Computed values

Pb2Sb3AsO12 (space group P312) / r²SCAN (remark: doubtful: it includes the strain energy of another functional's geometry) / energy of mixing from PbAs2O6 and PbSb2O6 in the P-31m structure: 16.89 meV/atom